Sc2O [I41/amd] by DFT-r2SCAN → B_0 121 GPa
Co₂TiGe [#225] by DFT-r2SCAN → B_0 199 GPa
BeGeAsP [#9] by DFT-r2SCAN → B_0 84 GPa
Co₈Pt₃ [#12] by r2SCAN+rVV10 → B_0 228 GPa
Pb₂PtO₆ [#58] by DFT-r2SCAN → B_0 144 GPa
Ba₃Sc(CO₃)F₇ [#63] by DFT-r2SCAN → B_0 64 GPa
SrCo₂Ge₂ [#139] by r2SCAN+rVV10 → B_0 71 GPa
Ni₃Te₄ [#12] by DFT-r2SCAN → B_0 82 GPa
AgHg₂AlS₄ [#82] by r2SCAN+rVV10 → B_0 67 GPa
CuCo4InS8 [F-43m] by DFT-r2SCAN → B_0 114 GPa
Zr2Ni3P3 [Pnma] by DFT-r2SCAN → B_0 184 GPa
RbSn [#142] by DFT-r2SCAN → B_0 13 GPa
PuRuB4 [Cmmm] by DFT-r2SCAN → B_0 231 GPa
Zr2CuSb3 [P21/m] by r2SCAN+rVV10 → B_0 92 GPa
ZrNiAl-type LaPdSn by r2SCAN+rVV10 → B_0 92 GPa
fluorite-type RaF₂ by r2SCAN+rVV10 → B_0 59 GPa
Sc₂PtSn [#225] by DFT-r2SCAN → B_0 107 GPa
Y₃IrO [#63] by DFT-r2SCAN → B_0 103 GPa
Y₂IrGe [#11] by DFT-r2SCAN → B_0 96 GPa
Ra₄Zr₃TiO₁₂ [#123] by DFT-r2SCAN → B_0 162 GPa
Zr5AlSn2 [I4/mcm] by DFT-PBEsol → B_0 115 GPa
Cd₄Ga₂O₇ [#194] by DFT-r2SCAN → B_0 132 GPa
ZnAl₂Si [#123] by r2SCAN+rVV10 → B_0 89 GPa
CsAs2Te4 [P-1] by r2SCAN+rVV10 → B_0 16 GPa
NaCa₃MgFeSi₄O₁₄ [#1] by r2SCAN+U → B_0 84 GPa
Bi₃Se₂S [#164] by r2SCAN+D4 → B_0 32 GPa
NiGeO3 [R3c] by r2SCAN+U → B_0 222 GPa
BiSc₄Te₃ [#166] by DFT-r2SCAN → B_0 65 GPa
Pt₃Te₂ [#63] by r2SCAN+rVV10 → B_0 130 GPa
Sc3IrAg2 [Cmmm] by DFT-r2SCAN → B_0 108 GPa
ScIrO4 [P2/c] by DFT-r2SCAN → B_0 194 GPa
K₂BaCdP₂ [#26] by r2SCAN+rVV10 → B_0 33 GPa